First-principles data

At the r²SCAN level, Pb$_3$In$_3$Cu$_4$Ti$_6$ [Amm2] (remark: doubtful: the cell and its end members may not have kept one structure) shows an energy relative to the composition-weighted average of Ti$_3$Cu$_2$In$_3$ and Ti$_3$Cu$_2$Pb$_3$ in their P-62m forms of -4.603 meV/atom.